Sr<sub>2</sub>Pt<sub>2</sub>Cd in Immm, (011)-oriented surface, outermost layer half a plane of Cd, subsurface Pt by r2SCAN → WF 3.26 eV
L10 FePd, (001)-oriented surface, outermost layer Fe, subsurface Pd by r2SCAN → WF 4.38 eV
YSc2Te4 in C2/m, (001) surface, ending in half a plane of Sc over Te by r2SCAN+rVV10 → WF 3.65 eV
Hf<sub>4</sub>ZrC<sub>4</sub> in I4/m, (001)-oriented surface, outermost layer Hf<sub>4</sub>ZrC<sub>4</sub>, subsurface Hf<sub>4</sub>ZrC<sub>4</sub> by r2SCAN → WF 3.52 eV
Hf2Ru3Sb2 in R3m, (10-11) surface, ending in Sb over Ru, Hf, Ru, Sb and Ru by r2SCAN → WF 4.35 eV
YPd<sub>2</sub>Ge in Pnma, (010)-oriented surface, outermost layer Pd, subsurface Pd by r2SCAN → WF 4.12 eV
Nb<sub>3</sub>Se<sub>4</sub> in P6<sub>3</sub>/m, (21-30)-oriented surface, outermost layer Nb, subsurface Se, half a plane of Se, Se, Nb, Nb, Se and Nb by r2SCAN → WF 3.67 eV
SmAuSn in P6<sub>3</sub>mc, (0001)-oriented surface, outermost layer half a plane of Sm, subsurface Au by r2SCAN → WF 2.13 eV
La3Os in Pnma, (010) surface, ending in La over LaOs by r2SCAN → WF 2.60 eV
Ca<sub>3</sub>Zn<sub>8</sub> in Immm, (001)-oriented surface, outermost layer Ca, subsurface Zn by r2SCAN → WF 2.82 eV
YAuSn in P6<sub>3</sub>mc, (10-12)-oriented surface, outermost layer Au, subsurface Sn by r2SCAN → WF 3.81 eV
Y4ScRh5 in P4/mmm, (001) surface, ending in half a plane of Y over Rh, Y, Rh and Sc by r2SCAN → WF 2.29 eV